DFT results

r2SCAN gives an O atom (bonded to 1 In, 1 Ga and 1 Zn; 2.82 Å from the defect) at an O vacancy holding two H (charge +2; as one H on metal and a hydroxyl; the missing O was bonded to 2 Ga and 1 Zn; nearest metals Ga at 1.8 Å, Zn at 2.0 Å, Ga at 2.7 Å, Zn at 3.1 Å and Zn at 3.6 Å) in low-density amorphous InGaZnO4 (5.24 g/cm³) (remark: such values missed their lab check; a learned potential made the glass) a ¹⁷O quadrupole coupling constant (C_Q) of 5.66 MHz and an asymmetry parameter of the nuclear quadrupole interaction of 0.15. HSE06 predicts that N on O's site next to a vacancy of La in hexagonal La2O3 in P-3m1 (charge +1, spin 1/2, on the O site with 4 La at a mean 2.39 Å, about C1 symmetry, nucleus: La with 7 O at 2.36 to 2.67 Å, 3.93 Å from the atom with the most spin) (remark: the isotropic part lacks core polarization) has an eigenvalue of the ¹³⁹La hyperfine interaction tensor with the smallest absolute value of 5.24 MHz, an intermediate-magnitude principal value of the ¹³⁹La hyperfine tensor of 5.52 MHz and a principal ¹³⁹La hyperfine coupling of largest magnitude of 10.3 MHz. LDA on PBEsol geometries gives randomly placed Al vacancies in monoclinic AlCu in C2/m (defect-to-lattice-site ratio 3.0:100, corresponding to 6% of the aluminum positions) a Fermi-level DOS per atom of 0.21 states/(eV atom). ωB97M-V/SMD//B3LYP-D4 gives the second transition state in the aqueous cleavage of the Ge-O bond of GeCl(OH)2-OGeH3 (a cluster model of GeO2) by H2O2 (keeping its O-O bond) (3 further explicit waters, etchant at 1 mol/L, associative path; at this point: H transfer) a bond order (Wiberg) of the Ge–O linkage to the departing fragment of 0.51, an intrinsic atomic orbital (IAO) charge on the Ge center of 1.59 e and a partial charge on the leaving oxygen from intrinsic atomic orbital analysis of -0.82 e. RPBE//rev-vdW-DF2 predicts that the reaction Ru(C2H5)Cp(CO)2* + O* → Ru(C2H5)Cp(CO)* + CO2* on Ru(0001) precovered with 7.5 O per nm² (supercell area of 1.59 nm²) (remark: the clean surface's value is doubtful; the barrier may be too low, as DFT didn't follow the whole path; the clean surface's cell may differ in width) has a ΔEa,app (covered − clean), with gas-phase reference states of 1.97 eV. r2SCAN predicts that interstitial Ru (Ru_i) diffusion in hexagonal Zr in P63/mmc (remark: not checked against measurements) has a dissolution energy of Ru at the rate-limiting saddle point (reference: bulk ruthenium) of 0.98 eV. r2SCAN predicts that diffusion of the Al vacancy along the (112)[1-10] symmetric tilt grain boundary in θ-CuAl2 (remark: not checked against measurements) has a diffusion barrier along [1-10] of 1.12 eV, a diffusion barrier along [11-1] of 1.12 eV, an excess migration barrier over bulk for the easiest direction of 0.56 eV and a migration barrier in the easiest direction minus the bulk's, plus the segregation energy of -0.68 eV. optB88-vdW//rev-vdW-DF2 gives the (01-11) surface of Ni2Al3 in P-3m1 (outer planes as cut: Al/Ni/Al/Al at depths of 0.0/0.5/0.9/1.9 Å, axes: 4.0 × 4.0 × 4.9 Å) (remark: not checked against measurements) a work function φ of 4.63 eV. CCSD(T)//PBE0-D3(BJ) predicts that the gas-phase reaction InEtCl2 → InCl2 + Et (remark: not checked against measurements) has a bond dissociation enthalpy (BDE) at 298 K of 247.1 kJ mol⁻¹. TASK on r²SCAN geometries gives B-doped ZnO (P63mc, 2.78% of Zn sites substituted, 1.2×10²¹ cm⁻³) (neutral dopants in a periodic supercell, undoped r2SCAN lattice parameters, without SOC) (remark: not checked against measurements) an electron–dopant coupling strength (RMS matrix element × cell volume, Δk = 0.60 Å⁻¹, 1.05 eV from the CB edge) of 56 eV Å³. HSE06 predicts that (La, Ta) co-doped monoclinic HfO2 (P21/c) with 6.25% La and 6.25% Ta on the cation sites (fully relaxed, single Hf28La2Ta2O64 SQS) (remark: not checked against measurements) has a shortest edge length of the pseudo-cubic unit cell of 5.162 Å, a second-longest pseudocubic lattice parameter of 5.197 Å and a largest of the three pseudocubic cell lengths of 5.340 Å. scalar-relativistic Hartree-Fock predicts that an isolated neutral H–I atom pair (lowest electronic state found, relative to the separated-atom limit) (remark: not checked against measurements) has an interaction energy at a separation of 0.6 Å of 76.71 eV, an interaction energy at a separation of 0.7 Å of 47.11 eV, an interaction energy at a separation of 0.8 Å of 28.56 eV, an interaction energy at a separation of 0.9 Å of 16.61 eV, an interaction energy at a separation of 1 Å of 8.946 eV and an interaction energy at a separation of 1.1 Å of 4.088 eV. CCSD(T)//PBE0-D3(BJ) gives the gas-phase reaction [InH2Cl]2 → 2 InH2Cl (remark: not checked against measurements) a dissociation enthalpy at 298 K of 132.0 kJ mol⁻¹. r2SCAN predicts that N-doped amorphous In-Ga-O (one N_O, In:Ga = 1:1) (at an O site with original Ga–O bond lengths of 1.85, 1.88 and 2.04 Å) (remark: a learned potential made the glass; not checked against measurements, and a related check on crystals missed; a single hole may be bound too weakly; one site in one model) has an E_CBM - E(1+/0) of 0.10 eV, an E_CBM - E(0/1-) of 0.56 eV, an E(1+/0) - E_VBM of 1.64 eV and an E(0/1-) - E_VBM of 1.18 eV. PBEsol predicts that Mo substituting for Si at the coincidence interface of tetragonal MoSi2(110) with Ru(0001) (one antisite atom per 1.24 nm², matched at 7:19 surface cells, rotated by 4.2°, Ru strained by 1.6% and 1.3%) (remark: the same calculation in r2SCAN missed its lab check; an idealized interface, with no sites tried inside the Ru; the conductor would break within itself first) has a ΔW_sep (Rice–Wang) per antisite atom, antisite left on the Ru fracture surface, <0 embrittling of 1.66 eV. detailed balance with unit sticking on rev-vdW-DF2 gives Rh(111) with adsorbed Rh(CH2CHCH2)3 (remark: this method missed its lab check on binding energies) a lg(k_des/s⁻¹) at T = 200 °C of 4.0, a lg(k_des/s⁻¹) at T = 300 °C of 6.3 and a lg(k_des/s⁻¹) at T = 400 °C of 7.9.